Simulation summary

r²SCAN+SOC gives the (100) surface of TiRhPtZn [I-4m2] (6.0 Å film) an electron work function of 4.54 eV.
HSEsol gives the (10-10) face of BaPdAg<sub>2</sub> [R-3m, #166] (8.0 Å thin film) (remark: doubtful: the cells may differ in a second way, such as a distortion that only some of them made, so their differences needn't come from the stated change) an electron work function of 3.46 eV.